WNF3 (space group Imm2, orthorhombic) | r2SCAN+U+rVV10 | density 6.51 g/cm³ | energy above competing phases 148 meV/atom
calcium yttrium hydride CaY3H5 (space group P4/nmm, tetragonal), non-spin-polarized | DFT (PBE) | density 3.50 g/cm³ | cohesive energy 3.44 eV/atom | states at Fermi level 0.43 per eV per atom